hexagonal PdPtSi in P-62m
functional: PBE
volume: 15 Å³/atom

monoclinic In4Te2SeS in Cm
functional: vdW-DF
remark: doubtful: the gap is so narrow that the bands may be inverted
hole mass (harmonic mean over directions): 0.264 m_e

RhCuAl in Imma, at 12 GPa
functional: PBE
density of states within about 0.2 eV of the Fermi level: 0.443 states/eV per atom

SnGeS2Se2, 2D form
functional: PBE
mean in-plane Young's modulus of the sheet: 63.56 N/m

monoclinic MoP2 in C2/m
functional: SevenNet-0 (machine-learned potential)
remark: without LO-TO splitting
highest zone-center phonon: 350 cm-1

tetragonal Na7MnAs4 in P-42m, at 1 GPa
functional: SevenNet-l3i5 (machine-learned potential)
volume: 27 Å³/atom

orthorhombic TiNbRu2 in Pmma, -1% biaxial strain in the (001) plane
functional: PBE
lattice constant a: 4.378 Å
lattice constant b: 3.049 Å
lattice constant c: 9.066 Å
density: 9.410 g/cm³
mean distance to the nearest neighbour: 2.641 Å
shortest distance from Ru to its first shell of neighbours: 2.618 Å

rhombohedral ordered Ge0.2Si0.8C in R3m, on the lattice of SnSi4C5
functional: PBEsol
mean distance to the nearest neighbour: 1.940 Å
mean distance from the Ge site to its 4 nearest neighbours: 1.987 Å